Computed values

When CrK3S4 in Fmm2 is calculated with HSE06, the calculated least direct gap is 1.19 eV.

We ran HSE06 on YSb3Te6 in P21/m and found that its calculated least direct gap is 0.80 eV, its calculated band gap with spin-orbit coupling is 0.51 eV and its calculated least direct gap with spin-orbit coupling is 0.66 eV.

When CdO in Pm-3n is calculated with HSE06, the calculated least direct gap is 1.56 eV and the calculated band gap with spin-orbit coupling is 1.54 eV. Experimentally, CdO (Fm-3m) has a smallest direct gap of 2.29 eV (polycrystal, optical, degenerate n-type, annealed at 1000 C, Burstein shifted, photocurrent spectroscopy) and an optical gap of 2.5 eV (direct).

When Li4FeAsO6 in C2 is calculated with HSE06, the calculated least direct gap is 3.67 eV.

When C7H8O5 in C2/c is calculated with HSE06, the calculated least direct gap is 5.38 eV and the calculated band gap with spin-orbit coupling is 5.38 eV.

We ran HSE06 on C12H12CaN2O8 in P21/c and found that its calculated least direct gap is 3.93 eV and its calculated band gap with spin-orbit coupling is 3.89 eV.

When PaSiO4F in C2/m is calculated with HSE06, the calculated least direct gap is 4.64 eV, the calculated band gap with spin-orbit coupling is 4.53 eV and the calculated least direct gap with spin-orbit coupling is 4.56 eV.

We ran HSE06 on NiMnSe2 in P4/mmm and found that its calculated least direct gap is 1.47 eV.

When ThMnBr in P-3m1 is calculated with HSE06, the calculated least direct gap is 0.38 eV and the calculated band gap with spin-orbit coupling is 0.27 eV.

We ran HSE06 on MoCeSrN4 in P21/m and found that its calculated least direct gap is 2.27 eV and its calculated band gap with spin-orbit coupling is 2.21 eV.

When RbCO2N4 in C2/c is calculated with r2SCAN, the calculated least direct gap is 1.61 eV.

When RuAgO4F in C2/m is calculated with HSE06, the calculated least direct gap is 0.59 eV, the calculated band gap with spin-orbit coupling is 0.53 eV and the calculated least direct gap with spin-orbit coupling is 0.57 eV.

We ran HSE06 on BiCaTlI6 in P312 and found that its calculated least direct gap is 3.14 eV, its calculated band gap with spin-orbit coupling is 1.83 eV and its calculated least direct gap with spin-orbit coupling is 2.08 eV.

When BaSr(O2)2 in C2/m is calculated with GW (G₀W₀@r2SCAN), the calculated least direct gap is 5.78 eV, the quasiparticle weight at valence top is 0.77, the quasiparticle weight at conduction bottom is 0.85, the calculated band gap with spin-orbit coupling is 5.78 eV and the calculated least direct gap with spin-orbit coupling is 5.78 eV.

When NiF2 in Pbcn is calculated with HSE06, the calculated least direct gap is 6.16 eV. In the lab, NiF2 (P42/mnm) shows a band gap of 9.0 eV.

When C12H6O2S2 in P21/c is calculated with r2SCAN+rVV10, the calculated least direct gap is 2.02 eV.

When C11H10O3N2S in Cm is calculated with r2SCAN+rVV10, the calculated least direct gap is 4.25 eV.

We ran HSE06 on Ga2RbP5O16 in Pc and found that its calculated least direct gap is 6.70 eV and its calculated band gap with spin-orbit coupling is 6.70 eV.

We ran HSE06 on NaLa2RhO6 in P21/c and found that its calculated least direct gap is 1.40 eV.

We ran HSE06 on PbZrF6 in Cmme and found that its calculated least direct gap is 6.57 eV, its calculated band gap with spin-orbit coupling is 6.00 eV and its calculated least direct gap with spin-orbit coupling is 6.12 eV.

We ran HSE06 on NiCuLi2O4 in C2/c and found that its calculated least direct gap is 2.41 eV.

We ran HSE06 on Cs2LiAgF6 in P-3m1 and found that its calculated least direct gap is 3.98 eV.

We ran HSE06 on Pa2AgLiS6 in R3 and found that its calculated least direct gap is 2.17 eV, its calculated band gap with spin-orbit coupling is 1.90 eV and its calculated least direct gap with spin-orbit coupling is 1.97 eV.

We ran HSE06 on monoclinic BaCO3 in P21/m and found that its calculated least direct gap is 6.41 eV and its calculated band gap with spin-orbit coupling is 6.28 eV.

We ran HSE06 on CsCuPu2S4 in Cmcm and found that its calculated least direct gap is 1.31 eV.

When Li6AsS5I in Cc is calculated with HSE06, the calculated least direct gap is 2.46 eV, the calculated band gap with spin-orbit coupling is 2.34 eV and the calculated least direct gap with spin-orbit coupling is 2.34 eV.

When CdMg5O6 in C2/m is calculated with HSE06, the calculated least direct gap is 5.01 eV and the calculated band gap with spin-orbit coupling is 4.55 eV.

We ran HSE06 on LiMnPaS4 in Imma and found that its calculated least direct gap is 2.00 eV and its calculated band gap with spin-orbit coupling is 1.83 eV.

We ran HSE06 on TiCoSr2O6 in Fm-3m and found that its calculated least direct gap is 1.92 eV.

When K2SbBr5 in C2 is calculated with HSE06, the calculated least direct gap is 2.36 eV, the calculated band gap with spin-orbit coupling is 2.27 eV and the calculated least direct gap with spin-orbit coupling is 2.30 eV.

When Ca2AcPaP4 in P2/m is calculated with HSE06, the calculated least direct gap is 0.92 eV, the calculated band gap with spin-orbit coupling is 0.70 eV and the calculated least direct gap with spin-orbit coupling is 0.81 eV.

When MnK2Si3O8 in P1 is calculated with r2SCAN+U, the calculated least direct gap is 3.07 eV.